formula, space group, theory, DOS within ~0.2 eV of E_F [states/eV per atom], Fermi-surface average of v_F [10⁵ m/s]
LiCu3, I4/mmm, AM05, 0.284, 9.173